Calculated properties

crystal & symmetry & case & functional & remark & result \\
\hline
W$_2$TiReS$_8$ & P3m1 & -1% [11$\bar{2}$0] uniaxial strain & PBE+D3(BJ) & - & net magnetization 0.03 Bohr magnetons per atom \\
InAlSb$_2$ & Amm2 & shear strain of +1.5% between the [100] and [010] directions & r2SCAN & - & mean distance to the closest neighbouring atom 2.859 Å; minimum first-shell coordination distance d$_{min}$ of In 2.875 Å; maximum distance from In to its first-shell neighbors 3.298 Å \\
W$_2$SeTe$_3$ & P3m1 & +3.6% (0001) biaxial strain & HSEsol & - & calculated bandgap energy 0.57 eV \\
RuCoSi$_4$ & P4/mmm & - & LDA & - & E$_f$ -0.46 eV/atom \\
SnZnS$_2$ & P$\bar{6}$m2 & - & rev-vdW-DF2 & - & E$_f$ -0.52 eV/atom \\
ilmenite MgSnO$_3$ & - & +1.5% [0001] uniaxial strain & GLLB-SC & - & calculated direct band gap 5.461 eV \\
Tl$_2$TeCl$_6$ & Fm$\bar{3}$m & -2% [001] uniaxial strain & PBE & - & effective mass of electrons 0.44 mₑ \\
Ba$_2$ZrS$_4$ & I4/mmm & +1% (001) biaxial strain & LDA & - & volume 26.9 Å3/atom \\
AlAgSTe & Pmm2 & - & PET-OMat-S+D3(BJ) (machine-learned potential) & - & volume 23.1 Å3/atom \\
W3Nb3Al2C4 & P3m1 & - & PBEsol & - & volume 12.7 Å3/atom \\
NbTa3 & P2/m & - & PBEsol & - & density 14.96 g/cm^3; mean distance to the closest neighbouring atom 2.827 Å; cell parameter a 2.837 Å; unit cell dimension b 4.635 Å; c-axis lattice parameter 5.450 Å; conventional unit-cell parameter β 100.1 ° \\
β-NbRu & - & - & rSCAN & - & mean density of states in a window of roughly ±0.2 eV centred on E$_F$ 1.508 states/eV per atom; average electron speed at the Fermi level 3.337 10⁵ m/s \\
Mg$_3$CdF$_8$ & C2/m & - & SevenNet-l3i5 (machine-learned potential) & - & volume 12.4 Å3/atom \\
CoAg & Pm-3m & - & PBE & - & net magnetization 0.85 Bohr magnetons per atom \\
HfTiN$_2$ & P4/mmm & shear strain of +1.5% between the [110] and [001] directions & PBE & - & mean distance to the closest neighbouring atom 2.133 Å; minimum first-shell coordination distance d$_{min}$ of N 2.041 Å; maximum distance from N to its first-shell neighbors 2.342 Å \\
MoRe$_6$Co & P$\bar{6}$m2 & +2% (11$\bar{2}$0) biaxial strain & PBEsol & doubtful: the average over energy may be far from the value at the Fermi level itself, and can even change the other way & mean density of states in a window of roughly ±0.2 eV centred on E$_F$ 0.890 states/eV per atom \\